Simulation summary

We ran PET-OMAD-S (machine-learned potential) on the (010) surface plane of NbMo₅ (C2/m) (4.5 Å thin film) and found that its E_surf is 2.8 J m-2.

We ran MACE-MPA-0 (machine-learned potential) on the (001) surface plane of calcium diselenite (CaSe₂O₅) (C2/c) (10.7 Å thin film) and found that its E_surf is 0.2 J m-2.

When the (110) surface plane of Y₅PdAl₄ (P4/mmm) (10.0 Å thin film) is calculated with PET-MAD-S 1.6 (machine-learned potential), the E_surf is 1.2 J m-2.

When the (110) surface of HfNi2Te3 (C2/m) (11.2 Å film) is calculated with PBEsol, the E_surf is 0.6 J m-2.

We ran PET-MAD-S 1.6 (machine-learned potential) on the (010) surface of AgTeI (C2/m) (6.3 Å film) and found that its E_surf is 0.3 J m-2.

We ran r2SCAN on the (100) surface plane of PdZrAs₂ (P4/nmm) (13.5 Å thin film) and found that its E_surf is 1.3 J m-2.

We ran r2SCAN on the (112̄0) surface plane of Ru₆Pt (R3̄m) (5.4 Å thin film) and found that its E_surf is 2.8 J m-2.

When the (110) surface plane of VRuCoGa (F4̄3m) (8.2 Å thin film) is calculated with PBEsol, the E_surf is 2.2 J m-2.